Computed values

Formula, Case, Method, Remark, Result
amorphous HfO2 with 6.7 OH/nm², "tetraisopropoxohafnium adsorbed on a full inhibitor layer of bis(dimethylamino)dimethylsilane (bound by SiMe2(NMe2)2 + H* → SiC4H12N* + C2H7N; 1.7 per nm²), slab cell with a surface area of 1.19 nm²", transition-state theory on ωB97M-V//r²SCAN+rVV10, not checked against measurements; crowded by its periodic images; one patch of a glass that a learned potential made; with estimated vibrations, Arrhenius activation energy of molecular desorption at 250 °C 1.03 eV; log10 of the first-order rate constant for molecular desorption in s⁻¹ at 150 °C 7.6; log10 of the first-order rate constant for molecular desorption in s⁻¹ at 250 °C 10.0; log10 of the first-order rate constant for molecular desorption in s⁻¹ at 350 °C 11.5
"TiN(111), with a full layer of O in the places of the next N, and H on one O in three, carrying the product of O-H* + RuCpEt(CO)2 → O-RuEt(CO)2* + CpH", "H2 adsorbed, slab cell with a surface area of 0.93 nm²", transition-state theory on r²SCAN+rVV10, not checked against measurements; the precursor's own reaction is doubtful, Arrhenius activation energy of molecular desorption at 250 °C 0.01 eV; log10 of the frequency factor for molecular desorption in s⁻¹ at 250 °C 13.0; log10 of the first-order rate constant for molecular desorption in s⁻¹ at 150 °C 12.9; log10 of the first-order rate constant for molecular desorption in s⁻¹ at 250 °C 12.9; log10 of the first-order rate constant for molecular desorption in s⁻¹ at 350 °C 12.9; log10 of the first-order rate constant for molecular desorption in s⁻¹ at 450 °C 12.9
bare Ru(0001), "H2O adsorbed on a full inhibitor layer of butyl(dimethylamino)dimethylsilane (bound by SiMe2(nBu)(NMe2) → SiC8H20N* + ½ H2; 1.9 per nm²), 1.57 nm² cell", transition-state theory on r²SCAN+rVV10, this method missed its lab check on layers' densities and losses, Arrhenius activation energy of molecular desorption at 250 °C 0.34 eV; log10 of the frequency factor for molecular desorption in s⁻¹ at 250 °C 15.7; log10 of the first-order rate constant for molecular desorption in s⁻¹ at 150 °C 11.6; log10 of the first-order rate constant for molecular desorption in s⁻¹ at 250 °C 12.4; log10 of the first-order rate constant for molecular desorption in s⁻¹ at 350 °C 12.9